[DFT (r2SCAN)] additional N atom in a-Ta36Si14N50, results from individual cells averaged (remark: not checked against measurements; a saddle's energy may be too low, if the glass itself settled; a cell of the glass isn't fully settled; exchange with the host's own atoms wasn't searched, and may be easier; a learned potential made the glass): zero-point correction to the activation energy of permeation (from N2 gas) = 0.00 eV